B3LYP-D4/C-PCM with 12 explicit outer waters predicts that the aqueous [Pb(C2H3O2)(OH)(H2O)] complex (roughly seesaw, singlet, ligand bound by 2 carboxyl O; ligand, in any protonation state: acetate) has an average distance from lead to the coordinated carboxyl oxygen of 2.612 angstrom, an average Pb–O distance to the hydroxo ligands of 2.259 angstrom, a d_avg(Pb–OH₂) of 2.468 angstrom, a number of H-bonds donated to outer-shell waters of 3 and a H-bond count with outer waters (solute as acceptor) of 5.